Simulation summary

According to MS1, trigonal BaTiWO₆ (P312, #149) has a formation energy of -2.86 eV per atom.

According to WC, AuCd-type MoPt (remark: doubtful: it includes the strain energy of another functional's geometry) has a formation energy of -0.34 eV per atom.

At the optB86b-vdW level, orthorhombic Ta₂Se₅ (Cmmm, #65) shows a formation energy of -0.33 eV per atom.

At the GGA-PBEsol level, tetragonal BaFe₂C₂ (I4/mmm, #139) shows a formation energy of -0.14 eV per atom.

At the r²SCAN level, MgZnRb2F6 (Fm-3m) shows a formation energy of -3.18 eV per atom.

At the HSE level, hexagonal LaCoZn (P6̄m2, #187) (remark: doubtful: a missing or small moment may come from starting with too little spin, or none) shows a formation energy of 0.17 eV per atom.

According to r2SCAN+SOC, Ba2Lu2Ag2SeS5 (Cm) (remark: doubtful: it includes the strain energy of another functional's geometry) has a formation energy of -1.83 eV per atom.

At the OFR2 level, CuHf2P3 (P-4m2) shows a formation energy of -0.84 eV per atom.

According to rSCAN, orthorhombic Ti₃Mo₂Zn (Cmmm, #65) (remark: doubtful: it includes the strain energy of another functional's geometry) has a formation energy of -0.17 eV per atom.

According to BLYP, monoclinic YInGaAlP₄ (Pm, #6) (remark: doubtful: it includes the strain energy of another functional's geometry) has a formation energy of -0.64 eV per atom.

At the SevenNet-l3i5+D3(BJ) (machine-learned potential) level, orthorhombic strontium zinc oxide (Cmcm, #63) shows a formation energy of -2.16 eV per atom.

At the HSE level, monoclinic Zr₂GaS₄ (P2/m, #10) shows a formation energy of -1.43 eV per atom.